DFT results

We ran GGA-PBEsol on the band of the Si-O stretch of OH bonded to Si (mixed with the motion of the slab's own bonds; one mode per cell) at the reacting site after the step O-H* + (O)2HfCl2* → (O)3HfCl* + HCl (earlier: HfCl4 binds at O-H and loses Cl as HCl, then the grafted group loses Cl as HCl to another O-H) on amorphous SiO2 with 4.1 OH/nm² (A_cell = 1.5 nm²) (remark: not checked against measurements; one small patch, and a learned potential made the glass; the product may have lower forms; rough, from few k-points) and found that its IR intensity per cell summed over both in-plane directions is 38 km/mol.
We ran r2SCAN+rVV10 on the band of the Si-H stretch of SiH bonded to Ge and two Si (one mode per cell) at the reacting site before the step SiH4(g) → SiH3* + H* (at two bonded surface atoms (bare Ge and bare Ge)) on Si(110) with adsorbed H covering the rest of the surface (A_cell = 1.3 nm²) (remark: not checked against measurements; this method's intensities are noisy on Si and Ge, and weak ones by twofold or more) and found that its per-cell infrared absorption intensity for light polarized normal to the surface is 10 km/mol.